Crystal, System, Functional, Remark, ⁶⁹Ga isotropic hyperfine coupling [MHz], Ga-69 dipolar hyperfine constant A_dip (A∥ = A_iso + 2A_dip) [MHz]
hexagonal GaN, "pair made of a Cd-for-Ga substitution and a Mg-for-Ga substitution, charge -1, spin 1/2, about Cs symmetry, nucleus: Ga with 4 N at 1.93 to 1.96 Å, 5.12 Å from the atom with the most spin, mean of 2 alike", r2SCAN on HSE06 geometries, the isotropic part lacks core polarization; in a test radical the isotropic part was over 25% off the all-electron value, -14.2, 2.05